| Crystal | Space group | System | Functional | Result |
|---|---|---|---|---|
| Cu2AlBS4 | I-4 | Al 2p core level, reference: aluminium, in space group 225 | DFT-r2SCAN | binding energy below the valence band edge 73.93 eV; BE shift 1.23 eV; initial-state shift 0.24 eV; screening correction to the initial-state core-level shift 0.98 eV |
| Ag$_3$BiCd$_2$O$_6$ | C2/m, no. 12 | holes in the valence band | HSE06 + SOC | peak relaxation-time-normalized power factor at 300 K 36 ×10¹⁰ W/(m K² s); peak relaxation-time-normalized power factor at 600 K 64 ×10¹⁰ W/(m K² s); peak relaxation-time-normalized power factor at 900 K 79 ×10¹⁰ W/(m K² s) |
| Al$_2$TiBr$_8$ | Pnnm, no. 58 | 300 K | r²SCAN+U+rVV10 | 50% quantile of the κ$_L$-weighted phonon frequency distribution 27 cm^-1; 90% quantile of the κ$_L$-weighted phonon frequency distribution 96 cm^-1 |
| ordered Mg$_{0.5}$Hg$_{0.5}$Se | Cm, no. 8 | 300 K | r²SCAN+rVV10 | median phonon mean free path for heat conduction 7.3 nm; median group speed of heat-conducting phonon modes 1.6 km s⁻¹; median lifetime of heat-carrying phonons 4.4 ps |
| BaSrTe2 | P4/mmm | at 600 K | r²SCAN+rVV10 | 50% quantile of the κ$_L$-weighted phonon frequency distribution 49 cm^-1; 90% quantile of the κ$_L$-weighted phonon frequency distribution 78 cm^-1 |
| Mg$_3$Ga$_2$Se$_6$ | R3, no. 146 | - | r²SCAN+rVV10 and r²SCAN | elastic modulus c$_{11}$ 55.9 GPa; elastic modulus c$_{12}$ 25.4 GPa; elastic modulus c$_{13}$ 24.5 GPa; elastic modulus c$_{33}$ 80.2 GPa; elastic modulus c$_{44}$ 16.0 GPa; elastic modulus c$_{14}$ -0.1 GPa |
| Ba$_2$SrAl$_2$As$_4$ | C2/m, no. 12 | - | r²SCAN+rVV10 | root-mean-square displacement of barium atoms along a at 298 K 0.110 Å; r.m.s. amplitude of vibration of barium parallel to the b axis at 298 K 0.109 Å; Ba c-axis RMS displacement at 298 K 0.114 Å; root-mean-square displacement of strontium atoms along a at 298 K 0.097 Å; r.m.s. amplitude of vibration of strontium parallel to the b axis at 298 K 0.092 Å; Sr c-axis RMS displacement at 298 K 0.098 Å |
| LaRh$_2$O$_6$ | P$\bar{3}$1m, no. 162 | - | DFT-r2SCAN | phonon free energy F$_{ph}$(50 K) 64 meV per atom; phonon free energy F$_{ph}$(100 K) 62 meV per atom; phonon free energy F$_{ph}$(200 K) 52 meV per atom; phonon free energy F$_{ph}$(298 K) 34 meV per atom; phonon free energy F$_{ph}$(600 K) -56 meV per atom; phonon free energy F$_{ph}$(1000 K) -232 meV per atom |
| Y2ScN3 | P-3m1 | - | DFT-r2SCAN | high-frequency dielectric constant 9.93; ε$_{ion}$ 59.4; refraction index 3.15; birefringence magnitude 0.021; sub-gap reflectivity R 0.269; electronic polarizability α$_e$ 14.5 Å³ per formula unit |
| BeAs$_2$ | C2/c, no. 15 | 300 K | DFT-r2SCAN | median phonon mean free path for heat conduction 420 nm; median group speed of heat-conducting phonon modes 2.9 km s⁻¹; median lifetime of heat-carrying phonons 130 ps |
| Li$_2$BaBe$_4$O$_6$ | P4/ncc, no. 130 | 300 K | DFT-r2SCAN | median phonon mean free path for heat conduction 32 nm; median group speed of heat-conducting phonon modes 2.9 km s⁻¹; median lifetime of heat-carrying phonons 10 ps |
| Be$_2$PN$_3$ | Cmc2$_1$, no. 36 | - | DFT-r2SCAN | position of the strongest Raman peak 1017 cm^-1; area percentage of the strongest Raman peak 24; scattering efficiency of the strongest Raman-active phonon 53 ×10⁻⁹ per cm per sr; total Raman scattering efficiency 220 ×10⁻⁹ per cm per sr; directionally averaged high-frequency permittivity 4.34 |
| Fe$_{15}$Ni | Pm$\bar{3}$m, no. 221 | - | DFT-PBEsol | current-weighted average electron MFP ⟨ℓ⟩ at 300 K 7.0 nm; net majority-spin polarisation of the electric current 42 % |
| inverse spinel magnesium orthostannate | Imma, no. 74 | - | DFT-r2SCAN | wavenumber of the highest-lying longitudinal polar phonon 724 cm^-1 |
| Ba3SrNb2O9 | P63/m | - | DFT-r2SCAN | high-frequency dielectric constant 3.83; ε$_{ion}$ 15.8; refraction index 1.96; birefringence magnitude 0.094; sub-gap reflectivity R 0.105; electronic polarizability α$_e$ 28.7 Å³ per formula unit |
| NaCl·2H$_2$O | P2$_1$/c, no. 14 | - | r²SCAN+rVV10 and r²SCAN | dimensionless Fröhlich coupling strength for electrons 3.04; electron polaron binding energy 141 meV; electron effective mass including polaronic renormalisation 0.90 m₀; valence-band Fröhlich constant 15.4; average ħω_LO 45 meV |